Calculated properties

GGA-PBE predicts that YLuO3 in #156 (remark: without LO-TO splitting) has a highest-frequency Γ mode without LO–TO splitting of 503 cm^-1.
LDA gives NbSiC2 in #186 a volume of 12.1 Å3/atom.
LDA predicts that TiNb in #65 (+3% (010) biaxial strain) has a density of states within about 0.2 eV of the Fermi energy of 1.860 states/eV per atom and an average electron speed at the Fermi level of 3.402 10⁵ m/s.
GGA-PBEsol gives CoNiSi in #216 a volume of 12.4 Å3/atom.
rev-vdW-DF2 predicts that Co5CuSn2 in #25 has a density of states within about 0.2 eV of the Fermi energy of 1.456 states/eV per atom, a degree of spin polarisation around EF of -64.34 % and a largest atomic spin magnetic moment of 1.079 μB.
r²SCAN predicts that SnWO5 in Cm has a CBM effective mass of 1.70 m_e.
PBE+D3(BJ) predicts that B2Al2N3P in #6 (remark: doubtful: it includes the strain energy of another functional's geometry) has an enthalpy of formation of -0.86 eV per atom.
rev-vdW-DF2 predicts that trigonal GST-225 (+5.4% shear, axes [11-20] and [0001]) has a strain energy of 7.621 meV atom⁻¹ and a stress in shear of 1.222 GPa.
GGA-PBEsol gives Ga6P5As in #21 a hole effective mass (harmonic mean over directions) of 0.188 m_e.
GGA-PBE predicts that Mg3HgO4 in #65 has a mass density of 6.304 g/cm^3, an average nearest-neighbor distance ⟨dNN⟩ of 2.163 angstrom, an a-axis length of 6.365 angstrom, a lattice parameter b of 8.903 angstrom, a lattice parameter c of 3.138 angstrom and an average distance from the Hg site to its 6 nearest neighbors of 2.374 angstrom.
GGA-PBEsol predicts that SrLaZnSbO6 in #216 has a theoretical band-gap energy of 2.01 eV.
AM05 gives GaScO3 in #161 an enthalpy of formation of -2.72 eV per atom.